Simulation summary

## YbH₆P₃O₆ (space group C2/m, No. 12)
DFT-HSE06 results
calculated energy band gap of an isolated layer: 4.85 eV

## NbS₂F₂ (space group P1̄, No. 2)
DFT-HSE06 results
calculated energy band gap of an isolated layer: 2.77 eV

## C₂H₃KS₃ (space group P2₁/c, No. 14)
DFT-HSE06 results
calculated energy band gap of an isolated layer: 3.44 eV

## Tl₂TeF (space group C2/m, No. 12)
DFT-HSE06 results
calculated energy band gap of an isolated layer: 2.16 eV

## Sn₂OF₂ (space group C2/m, No. 12)
DFT-HSE06 results
calculated energy band gap of an isolated layer: 3.46 eV

## NbKOBr₄ (space group C2, No. 5)
DFT-HSE06 results
calculated energy band gap of an isolated layer: 2.75 eV

## AlTe (space group P6̄m2, No. 187)
DFT-HSE06 results
calculated energy band gap of an isolated layer: 2.45 eV

## FeCl₃ (space group R3̄, No. 148)
DFT-HSE06 results
calculated energy band gap of an isolated layer: 2.86 eV

## BeSe (space group P4/nmm, No. 129)
DFT-HSE06 results
calculated energy band gap of an isolated layer: 3.91 eV

## Au₂MgF₈ (space group C2/m, No. 12)
r2SCAN+rVV10 results
calculated energy band gap of an isolated layer: 2.46 eV
calculated SOC-included band gap Eg of the monolayer: 2.39 eV

## ZrGeTeSe₃ (space group Cmc2₁, No. 36)
r2SCAN+rVV10 results
calculated energy band gap of an isolated layer: 1.17 eV
calculated minimum direct band gap of the monolayer: 1.28 eV
calculated SOC-included band gap Eg of the monolayer: 1.12 eV

## Ba6Pt2P (space group C2/m)
r2SCAN+rVV10 results
calculated energy band gap of an isolated layer: 0.00 eV

## VSe₂ (space group P6̄m2, No. 187)
DFT-HSE06 results
calculated energy band gap of an isolated layer: 0.89 eV

## YAsO₃ (space group R3̄, No. 148)
DFT-HSE06 results
calculated energy band gap of an isolated layer: 5.96 eV

## Al₂Mg₂Se₄S (space group P3̄m1, No. 164)
DFT-HSE06 results
calculated energy band gap of an isolated layer: 2.54 eV

## InICl₂ (space group P1̄, No. 2)
DFT-HSE06 results
calculated energy band gap of an isolated layer: 3.95 eV

## Ta2PTe2 (space group R-3m)
r2SCAN+rVV10 results
calculated energy band gap of an isolated layer: 0.00 eV

## TeSe₂ (space group P3̄m1, No. 164)
DFT-HSE06 results
calculated energy band gap of an isolated layer: 0.90 eV

## InSe₂H (space group Cc, No. 9)
DFT-HSE06 results
calculated energy band gap of an isolated layer: 1.89 eV

## V₂SrF₁₂ (space group P4̄m2, No. 115)
DFT-HSE06 results
calculated energy band gap of an isolated layer: 4.87 eV

## SbSiTe₃ (space group R3̄, No. 148)
DFT-HSE06 results
calculated energy band gap of an isolated layer: 1.57 eV

## NpSbBr₆ (space group C2, No. 5)
r2SCAN+rVV10 results
calculated energy band gap of an isolated layer: 1.90 eV
calculated SOC-included band gap Eg of the monolayer: 1.68 eV

## InAgP₂Se₆ (space group P3̄1c, No. 163)
DFT-HSE06 results
calculated energy band gap of an isolated layer: 1.87 eV

## C₁₂H₁₀Mn₂N₄O₁₀ (space group P2₁/c, No. 14)
DFT-HSE06 results
calculated energy band gap of an isolated layer: 3.22 eV